Pd3Au2Zn2 (R-3m, No. 166)
functional: r2SCAN
field gradient Vzz (Zn): 4.16 ×10²¹ V/m²
field gradient's asymmetry (Zn): 0.00
quadrupole coupling size (Zn): 12.3 MHz
highest NQR line (Zn): 3.68 MHz

MgGa4Al (C2/m, No. 12)
functional: r2SCAN
field gradient Vzz (Mg): 0.78 ×10²¹ V/m²
field gradient's asymmetry (Mg): 0.58
quadrupole coupling size (Mg): 3.74 MHz
highest NQR line (Mg): 1.06 MHz
field gradient Vzz (Al): 1.30 ×10²¹ V/m²
field gradient's asymmetry (Al): 0.58

Y2CoPt3Ga4 (P-4m2, No. 115)
functional: r2SCAN
field gradient Vzz (Y): 3.64 ×10²¹ V/m²
field gradient's asymmetry (Y): 0.15

Rb3CaHg2F9 (P-3m1, No. 164)
functional: r2SCAN
field gradient Vzz (Ca): -0.059 ×10²¹ V/m²
field gradient's asymmetry (Ca): 0.00
quadrupole coupling size (Ca): 0.058 MHz
highest NQR line (Ca): 0.012 MHz

RbPO3 (Pnma)
functional: r2SCAN
field gradient Vzz (Rb): 5.19 ×10²¹ V/m²
field gradient's asymmetry (Rb): 0.58
quadrupole coupling size (Rb): 16.8 MHz
highest NQR line (Rb): 8.85 MHz
field gradient Vzz (P): -8.51 ×10²¹ V/m²
field gradient's asymmetry (P): 0.55

C4H8AgNO3S2 (P21/c, No. 14)
functional: r2SCAN+rVV10
field gradient Vzz (Ag): -15.4 ×10²¹ V/m²
field gradient's asymmetry (Ag): 0.12
field gradient Vzz (N): 0.47 ×10²¹ V/m²
field gradient's asymmetry (N): 0.71
quadrupole coupling size (N): 0.234 MHz
highest NQR line (N): 0.217 MHz

K2IBr (R-3m)
functional: r2SCAN+rVV10
field gradient Vzz (K): 0.041 ×10²¹ V/m²
field gradient's asymmetry (K): 0.00
quadrupole coupling size (K): 0.060 MHz
highest NQR line (K): 0.030 MHz
field gradient Vzz (I): 3.29 ×10²¹ V/m²
field gradient's asymmetry (I): 0.00

TaCrPt6 (P4/mmm, No. 123)
functional: r2SCAN
field gradient Vzz (Ta): -3.36 ×10²¹ V/m²
field gradient's asymmetry (Ta): 0.00
quadrupole coupling size (Ta): 258 MHz
highest NQR line (Ta): 55.2 MHz
field gradient Vzz (Cr): -2.24 ×10²¹ V/m²
field gradient's asymmetry (Cr): 0.00

LuAgW2O8 (C2/m, No. 12)
functional: r2SCAN
field gradient Vzz (Ag): -8.15 ×10²¹ V/m²
field gradient's asymmetry (Ag): 0.42
field gradient Vzz (Lu): -12.9 ×10²¹ V/m²
field gradient's asymmetry (Lu): 0.25
quadrupole coupling size (Lu): 1087 MHz
highest NQR line (Lu): 231 MHz

Ti2Pd8P (Immm)
functional: r2SCAN
field gradient Vzz (Ti): -2.78 ×10²¹ V/m²
field gradient's asymmetry (Ti): 0.46
quadrupole coupling size (Ti): 16.6 MHz
highest NQR line (Ti): 3.48 MHz
field gradient Vzz (P): 4.91 ×10²¹ V/m²
field gradient's asymmetry (P): 0.61

ZrRh4Zn3 (P4/mmm, No. 123)
functional: r2SCAN
field gradient Vzz (Zr): 0.29 ×10²¹ V/m²
field gradient's asymmetry (Zr): 0.00
quadrupole coupling size (Zr): 1.24 MHz
highest NQR line (Zr): 0.371 MHz
field gradient Vzz (Rh): -2.93 ×10²¹ V/m²
field gradient's asymmetry (Rh): 0.44

SrIrGaAl3 (Pmma, No. 51)
functional: r2SCAN
field gradient Vzz (Sr): -5.08 ×10²¹ V/m²
field gradient's asymmetry (Sr): 0.82
quadrupole coupling size (Sr): 37.5 MHz
highest NQR line (Sr): 5.89 MHz
field gradient Vzz (Ga): 1.22 ×10²¹ V/m²
field gradient's asymmetry (Ga): 0.58

Tb5Si3B (P63/mcm, No. 193)
functional: r2SCAN
field gradient Vzz (Si): 3.32 ×10²¹ V/m²
field gradient's asymmetry (Si): 0.33
field gradient Vzz (B): 0.57 ×10²¹ V/m²
field gradient's asymmetry (B): 0.00
quadrupole coupling size (B): 0.560 MHz
highest NQR line (B): 0.280 MHz

LaPd8 (I4/mmm, No. 139)
functional: r2SCAN
field gradient Vzz (La): 3.09 ×10²¹ V/m²
field gradient's asymmetry (La): 0.00
quadrupole coupling size (La): 15.4 MHz
highest NQR line (La): 3.30 MHz

Ag4ZnF6 (P4/mnc)
functional: r2SCAN
field gradient Vzz (Ag): -4.18 ×10²¹ V/m²
field gradient's asymmetry (Ag): 0.54
field gradient Vzz (Zn): -3.37 ×10²¹ V/m²
field gradient's asymmetry (Zn): 0.00
quadrupole coupling size (Zn): 9.95 MHz
highest NQR line (Zn): 2.99 MHz

Cu2Ag7 (I4/mmm, No. 139)
functional: r2SCAN
field gradient Vzz (Cu): 0.26 ×10²¹ V/m²
field gradient's asymmetry (Cu): 0.00
quadrupole coupling size (Cu): 1.41 MHz
highest NQR line (Cu): 0.703 MHz